Calculated properties

We ran HSE on TaNbO5 in Pmn21 (remark: doubtful: it includes the strain energy of another functional's geometry) and found that its ΔH_mix relative to Ta2O5 (Pmmn) and Nb2O5 (Pmmn) is 1.366 meV per atom.